Calculated properties

r2SCAN with half a core hole run on amorphous GaZnO_x (Ga/Zn = 2/1), O atom (neighbours Ga at 1.81 Å (which has 4 O), Zn at 1.90 Å (4 O), Zn at 1.90 Å (4 O); 3.13 Å from the defect) at an O vacancy (charge +2; the missing O was bonded to 2 Ga and 2 Zn; nearest metals Ga at 2.1 Å, Zn at 2.2 Å, Ga at 2.4 Å, Ga at 3.5 Å and Zn at 3.5 Å), broadening of 1 eV, energy axis shifted so the ZnO peak matches experiment (remark: such values missed their lab check; a learned potential made the glass; includes a lasting rearrangement of the glass) finished: rising-edge energy at 0.25 Mb in the O K-edge absorption spectrum = 532.25 eV, center of mass of the O K-edge XAS spectrum between 528 and 548 eV = 539.17 eV, O K-edge XAS peak position (only peak) = 537.9 eV
r2SCAN with half a core hole run on low-density non-crystalline InGaZnO4 (mass density 4.75 g/cm³), O atom (neighbours In at 2.08 Å (which has 5 O), In at 2.09 Å (6 O), In at 2.12 Å (5 O)), quenched structure 6, no defects, broadening of 1 eV, energy axis shifted so the ZnO peak matches experiment (remark: such values missed their lab check; a learned potential made the glass) finished: rising-edge energy at 0.25 Mb in the O K-edge absorption spectrum = 530.88 eV, center of mass of the O K-edge XAS spectrum between 528 and 548 eV = 538.19 eV, energy of the 1st of 2 peaks in the oxygen K-edge X-ray absorption spectrum = 533.1 eV, absorption peak position E_peak at the O K edge (peak 2 of 2) = 537.8 eV